First-principles data

crystal, symmetry, case, method, result
TiZr2N3, P-3m1, -, GGA-PBEsol, DOS within ~0.2 eV of EF 0.354 states/eV per atom
B3N2P, Cm, -, GFN1-xTB (tight binding), lowest zone-center optical phonon frequency (negative if imaginary) 227.0 cm^-1
Ti3NbCo12, Cmmm, -, vdW-DF-C09, DOS within ~0.4 eV of EF 1.259 states/eV per atom
2H-Si0.5Ge0.5, -, -, GGA-PBEsol, Hill-averaged shear modulus GH 55.95 GPa; VRH-averaged elastic modulus E 136.7 GPa; total-energy difference E − E_P3m1 10.78 meV atom⁻¹
2H-WTe2, P63/mmc, -, DFT-LDA, lowest zone-center optical phonon frequency (negative if imaginary) 27.46 cm^-1
ZnSc2SiO6, I4/m, 2 GPa, DFT-LDA, a 5.094 Å; unit-cell edge length c 7.131 Å; density ρ 5.014 g/cm³; nearest-neighbor distance averaged over all atoms 1.831 Å; distance from oxygen to the closest atom in its first coordination shell 1.693 Å; maximum first-shell O–neighbour separation r_max 1.872 Å
Ta3W3C5, Cm, in the Hf3W3C5 lattice, GGA-PBEsol, DOS within ~0.4 eV of EF 0.392 states/eV per atom
Ag3Zn3Ga2, P-6m2, -, rev-vdW-DF2, DOS within ~0.2 eV of EF 0.238 states/eV per atom
α′-NaV2O5, -, starting structure Pmn2_1, r2SCAN0, magnetic moment 0.1 μB/atom
ordered Hf0.25Zr0.75O2, P-4m2, "(001) biaxial strain, ε = -0.75%", SevenNet-0 (machine-learned potential), cell volume per atom 11 Å³ per atom
Sr2ZrRuO6, I4/m, "(001) biaxial strain, ε∥ = +4.5%, ε⊥ = 0", MACE-MPA-0 (machine-learned potential), "strain energy Es 52.38 meV atom⁻¹; average in-plane normal stress (+ tensile, − compressive) 12.61 GPa"
PbPd3S4, Pmmm, -, PET-OMat-S (machine-learned potential), lowest zone-center optical phonon frequency (negative if imaginary) -61.02 cm^-1